VW3 (space group Fm-3m, No. 225), (110) surface, 6.6 Å thin film by HSE06 (remark: doubtful: it includes the strain energy of another functional's geometry) => surface energy 3.8 J/m²
LiBiF4 (space group I41/a), (001) surface, 11.2 Å film by PBEsol => surface energy 0.6 J/m²
KAuS3 (space group C2/c, No. 15), (001) surface, 3.4 Å thin film by r2SCAN+D3(BJ)-ATM => surface energy 0.2 J/m²
Sc2ZnGa (space group Fm-3m), (110) surface, 11.7 Å film by WC (remark: doubtful: it includes the strain energy of another functional's geometry) => surface energy 1.6 J/m²
Fe2CoPt3 (space group P2/m, No. 10), (001) surface, 13.0 Å thin film by HISS (remark: doubtful: it includes the strain energy of another functional's geometry) => surface energy 1.6 J/m²
PdAu2In (space group I-4m2, No. 119), (100) surface, 10.3 Å thin film by WC (remark: doubtful: it includes the strain energy of another functional's geometry) => surface energy 1.2 J/m²
Hf3ZrN3 (space group R3m, No. 160), (11-20) surface, 8.0 Å thin film by HSE06 (remark: doubtful: it includes the strain energy of another functional's geometry) => surface energy 2.5 J/m²
CoNiSi4 (space group Pmmn, No. 59), (100) surface, 3.8 Å thin film by SevenNet-l3i5 (machine-learned potential) => surface energy 1.5 J/m²
MnFe2Ni (space group P-6m2, No. 187), (11-20) surface, 4.9 Å thin film by PET-OMat-S (machine-learned potential) => surface energy 2.5 J/m²
In5As2Sb3 (space group R-3m, No. 166), (11-20) surface, 6.1 Å thin film by LDA (remark: doubtful: it includes the strain energy of another functional's geometry) => surface energy 0.7 J/m²
PtCuAl3 (space group P3m1, No. 156), (11-20) surface, 6.3 Å thin film by PET-OMAD-S (machine-learned potential) => surface energy 1.3 J/m²
ScRhCuAl (space group F-43m), (110) surface, 8.7 Å film by LDA (remark: doubtful: it includes the strain energy of another functional's geometry) => surface energy 1.6 J/m²
NaPoSe2 (space group I41/amd, No. 141), (101) surface, 16.0 Å thin film by PBEsol => surface energy 0.3 J/m²
Nb5V (space group C2/m, No. 12), (110) surface, 12.2 Å thin film by PET-OMAD-S (machine-learned potential) => surface energy 2.4 J/m²
CdZn3Se2Te2 (space group R3m, No. 160), (11-20) surface, 4.2 Å thin film by r²SCAN => surface energy 0.3 J/m²
IrCo3Ni (space group R3m, No. 160), (11-20) surface, 3.8 Å thin film by MACE-MPA-0 (machine-learned potential) => surface energy 2.4 J/m²
SnF3 (space group Fm-3m, No. 225), (001) surface, 8.7 Å thin film by LDA (remark: doubtful: it includes the strain energy of another functional's geometry) => surface energy 0.2 J/m²
IrNi (space group I41/amd, No. 141), (001) surface, 9.3 Å thin film by SevenNet-0 (machine-learned potential) => surface energy 2.4 J/m²
V5Cr4Ni (space group P4/mmm, No. 123), (110) surface, 4.1 Å thin film by HSE06 (remark: doubtful: it includes the strain energy of another functional's geometry) => surface energy 3.1 J/m²
TaNiSi (space group P-62m, No. 189), (10-10) surface, 21.2 Å thin film by BEEF-vdW (remark: doubtful: it includes the strain energy of another functional's geometry) => surface energy 2.8 J/m²
LaCuS2 (space group Pnma, No. 62), (100) surface, 7.2 Å thin film by PBEsol => surface energy 0.5 J/m²
YNi2Al2 (space group I4/mmm, No. 139), (100) surface, 6.0 Å thin film by PBEsol => surface energy 1.7 J/m²
BaRhIrSn2 (space group P4/nmm, No. 129), (100) surface, 6.9 Å thin film by HSE06 (remark: doubtful: it includes the strain energy of another functional's geometry) => surface energy 0.9 J/m²
CrIr (space group P4/mmm), (110) surface, 16.8 Å film by PET-OMat-S (machine-learned potential) => surface energy 2.9 J/m²